1. Ba2GeTe2Se2 (space group P2_1/m, no. 11): r2SCAN + SOC (remark: The undoped crystal's own electrons and holes change the coefficient by 10 μV/K or more up to 10¹⁸ per cm³ at 900 K, and the second set's often at heavier doping and lower temperature too. Those values hang on the gap, and on giving electrons and holes the same relaxation time. r2SCAN usually makes a gap too narrow. HSE06 gives these bands a gap of 1.42 eV) n_i(600 K) 3.5e+15 cm⁻³, n_i(900 K) 1.9e+17 cm⁻³
2. Ba2WS5 (space group I4mm, no. 107): HSE06 + SOC n_i(600 K) 7.2e+14 cm⁻³, n_i(900 K) 7.4e+16 cm⁻³
3. CdO (space group Pm-3m): r2SCAN + SOC (remark: The undoped crystal's own electrons and holes change the coefficient by 10 μV/K or more up to 10²¹ per cm³ at 300 K, up to 10²¹ at 600 K and up to 10²¹ at 900 K, and the second set's often at heavier doping and lower temperature too. Those values hang on the overlap, and on giving electrons and holes the same relaxation time. r2SCAN can close a real gap. HSE06 gives these bands no gap) n_i(300 K) 1.6e+20 cm⁻³, n_i(600 K) 1.9e+20 cm⁻³, n_i(900 K) 2.4e+20 cm⁻³
4. Sc2Pt3Si2 (space group Pbam, no. 55): r2SCAN + SOC (remark: The undoped crystal's own electrons and holes change the coefficient by 10 μV/K or more up to 10²¹ per cm³ at 300 K, up to 10²¹ at 600 K and up to 10²¹ at 900 K, and the second set's often at heavier doping and lower temperature too. Those values hang on the overlap, and on giving electrons and holes the same relaxation time. HSE06 gives these bands no gap) n_i(300 K) 8.6e+20 cm⁻³, n_i(600 K) 9.3e+20 cm⁻³, n_i(900 K) 1e+21 cm⁻³
5. Rh8Zn5B4 (space group Cmmm, no. 65): r2SCAN + SOC (remark: The undoped crystal's own electrons and holes change the coefficient by 10 μV/K or more up to 10²¹ per cm³ at 300 K, up to 10²¹ at 600 K and up to 10²¹ at 900 K, and the second set's often at heavier doping and lower temperature too. Those values hang on the overlap, and on giving electrons and holes the same relaxation time. r2SCAN can close a real gap) n_i(300 K) 5.8e+21 cm⁻³, n_i(600 K) 5.8e+21 cm⁻³, n_i(900 K) 5.8e+21 cm⁻³
6. CuAuTeSe3 (space group P21/m): HSE06 + SOC n_i(300 K) 8.1e+15 cm⁻³, n_i(600 K) 8.6e+17 cm⁻³, n_i(900 K) 5.8e+18 cm⁻³
7. Hf2ZrNi4Bi4 (space group I-42m, no. 121): HSE06 + SOC n_i(300 K) 1.4e+14 cm⁻³, n_i(600 K) 2.3e+17 cm⁻³, n_i(900 K) 3.9e+18 cm⁻³
8. BaSr2Sb2 (space group P-3m1, no. 164): r2SCAN + SOC (remark: The undoped crystal's own electrons and holes change the coefficient by 10 μV/K or more up to 10¹⁸ per cm³ at 900 K, and the second set's often at heavier doping and lower temperature too. Those values hang on the gap, and on giving electrons and holes the same relaxation time. r2SCAN usually makes a gap too narrow. HSE06 gives these bands a gap of 1.58 eV) n_i(900 K) 5e+16 cm⁻³
9. Ag2ZnSiO4 (space group I-4, no. 82): r2SCAN + SOC (remark: The undoped crystal's own electrons and holes change the coefficient by 10 μV/K or more up to 10¹⁸ per cm³ at 600 K and up to 10¹⁹ at 900 K, and the second set's often at heavier doping and lower temperature too. Those values, of which some even have their sign reversed, hang on the gap, and on giving electrons and holes the same relaxation time. r2SCAN usually makes a gap too narrow. HSE06 gives these bands a gap of 2.06 eV) n_i(600 K) 4.5e+16 cm⁻³, n_i(900 K) 1.3e+18 cm⁻³
10. half-Heusler TiPtSn: r2SCAN + SOC (remark: The undoped crystal's own electrons and holes change the coefficient by 10 μV/K or more up to 10¹⁸ per cm³ at 600 K and up to 10¹⁹ at 900 K, and the second set's often at heavier doping and lower temperature too. Those values hang on the gap, and on giving electrons and holes the same relaxation time) n_i(600 K) 7.6e+16 cm⁻³, n_i(900 K) 2.8e+18 cm⁻³
11. SnP2Se3S3 (space group R3): HSE06 + SOC n_i(900 K) 1.5e+16 cm⁻³
12. Bi2Te2Se (space group P2_1/m, no. 11): r2SCAN + SOC (remark: The undoped crystal's own electrons and holes change the coefficient by 10 μV/K or more up to 10¹⁹ per cm³ at 300 K, up to 10²⁰ at 600 K and up to 10²¹ at 900 K, and the second set's often at heavier doping and lower temperature too. Those values, of which some even have their sign reversed, hang on the gap, and on giving electrons and holes the same relaxation time. r2SCAN usually makes a gap too narrow. HSE06 gives these bands a gap of 0.17 eV) n_i(300 K) 3.6e+18 cm⁻³, n_i(600 K) 3.4e+19 cm⁻³, n_i(900 K) 1e+20 cm⁻³
13. TlC3H2Se (space group P-1, no. 2): r2SCAN + SOC n_i(900 K) 2.2e+16 cm⁻³
14. Ba2GaSbO (space group P2_1/m, no. 11): r2SCAN + SOC (remark: The undoped crystal's own electrons and holes change the coefficient by 10 μV/K or more up to 10¹⁹ per cm³ at 600 K and up to 10²⁰ at 900 K, and the second set's often at heavier doping and lower temperature too. Those values, of which some even have their sign reversed, hang on the gap, and on giving electrons and holes the same relaxation time. r2SCAN usually makes a gap too narrow. HSE06 gives these bands a gap of 0.51 eV) n_i(300 K) 1.3e+16 cm⁻³, n_i(600 K) 1.2e+18 cm⁻³, n_i(900 K) 8.2e+18 cm⁻³
15. AgPtF5 (space group C2/c, no. 15): r2SCAN + SOC (remark: The undoped crystal's own electrons and holes change the coefficient by 10 μV/K or more up to 10²⁰ per cm³ at 600 K and up to 10²¹ at 900 K, and the second set's often at heavier doping and lower temperature too. Those values, of which some even have their sign reversed, hang on the gap, and on giving electrons and holes the same relaxation time. r2SCAN usually makes a gap too narrow. HSE06 gives these bands a gap of 1.82 eV; The holes are so heavy that they may hop rather than move in bands, which the calculation assumes) n_i(300 K) 1.9e+16 cm⁻³, n_i(600 K) 9e+18 cm⁻³, n_i(900 K) 8.2e+19 cm⁻³
16. YAgTe2 (space group P-42_1m, no. 113): HSE06 + SOC n_i(900 K) 1.3e+16 cm⁻³
17. Sn2Te5 (space group C2/m, no. 12): r2SCAN + SOC (remark: The undoped crystal's own electrons and holes change the coefficient by 10 μV/K or more up to 10¹⁸ per cm³ at 300 K, up to 10¹⁹ at 600 K and up to 10¹⁹ at 900 K, and the second set's often at heavier doping and lower temperature too. Those values hang on the gap, and on giving electrons and holes the same relaxation time. r2SCAN usually makes a gap too narrow. HSE06 gives these bands a gap of 0.32 eV) n_i(300 K) 2.1e+17 cm⁻³, n_i(600 K) 2.3e+18 cm⁻³, n_i(900 K) 9.6e+18 cm⁻³
18. ordered Sr0.5Ca1.5Ge (space group Pmc2_1, no. 26): HSE06 + SOC n_i(600 K) 1.4e+16 cm⁻³, n_i(900 K) 4.8e+17 cm⁻³
19. BaMgAs2 (space group Fmm2): r2SCAN + SOC (remark: The undoped crystal's own electrons and holes change the coefficient by 10 μV/K or more up to 10²⁰ per cm³ at 300 K, up to 10²¹ at 600 K and up to 10²¹ at 900 K, and the second set's often at heavier doping and lower temperature too. Those values, of which some even have their sign reversed, hang on the gap, and on giving electrons and holes the same relaxation time. r2SCAN usually makes a gap too narrow. HSE06 gives these bands a gap of 0.12 eV) n_i(300 K) 1.5e+19 cm⁻³, n_i(600 K) 5e+19 cm⁻³, n_i(900 K) 1.1e+20 cm⁻³
20. Sr3GaP3 (space group Cmce, no. 64): r2SCAN + SOC (remark: The undoped crystal's own electrons and holes change the coefficient by 10 μV/K or more up to 10¹⁸ per cm³ at 900 K, and the second set's often at heavier doping and lower temperature too. Those values hang on the gap, and on giving electrons and holes the same relaxation time. r2SCAN usually makes a gap too narrow. HSE06 gives these bands a gap of 1.37 eV) n_i(600 K) 3.4e+15 cm⁻³, n_i(900 K) 2.1e+17 cm⁻³
21. Sb2SeS2 (space group R-3m): HSE06 + SOC n_i(600 K) 3e+16 cm⁻³, n_i(900 K) 7.9e+17 cm⁻³
22. BaCu2Se2 (space group I4/mmm): r2SCAN + SOC (remark: The undoped crystal's own electrons and holes change the coefficient by 10 μV/K or more up to 10¹⁸ per cm³ at 600 K and up to 10¹⁹ at 900 K, and the second set's often at heavier doping and lower temperature too. Those values, of which some even have their sign reversed, hang on the gap, and on giving electrons and holes the same relaxation time. r2SCAN usually makes a gap too narrow. HSE06 gives these bands a gap of 1.16 eV) n_i(300 K) 1e+14 cm⁻³, n_i(600 K) 2.2e+17 cm⁻³, n_i(900 K) 3.6e+18 cm⁻³
23. AgBiS2 (space group R-3m, no. 166): r2SCAN + SOC (remark: The undoped crystal's own electrons and holes change the coefficient by 10 μV/K or more up to 10¹⁹ per cm³ at 600 K and up to 10²⁰ at 900 K, and the second set's often at heavier doping and lower temperature too. Those values hang on the gap, and on giving electrons and holes the same relaxation time. r2SCAN usually makes a gap too narrow. HSE06 gives these bands a gap of 0.67 eV) n_i(300 K) 1.4e+16 cm⁻³, n_i(600 K) 2e+18 cm⁻³, n_i(900 K) 1.5e+19 cm⁻³
24. CaRh2O4 (space group Pnma): r2SCAN + SOC (remark: The undoped crystal's own electrons and holes change the coefficient by 10 μV/K or more up to 10¹⁹ per cm³ at 900 K, and the second set's often at heavier doping and lower temperature too. Those values, of which some even have their sign reversed, hang on the gap, and on giving electrons and holes the same relaxation time. r2SCAN usually makes a gap too narrow. HSE06 gives these bands a gap of 2.76 eV; The holes are so heavy that they may hop rather than move in bands, which the calculation assumes) n_i(900 K) 4.9e+17 cm⁻³